First-principles data

[BEEF-vdW on rescaled rev-vdW-DF2 geometries] Rh(111) with one Rh atom 2.2 Å below the surface replaced by Ru (remark: the same calculation in rev-vdW-DF2 missed its lab check on pure metals): substitutional energy of Ru at the Rh site (μ_Ru and μ_Rh from the pure solids) = -0.06 eV, energy of segregation from the corresponding site 4.3 Å deep to this site (negative if favorable) = -0.09 eV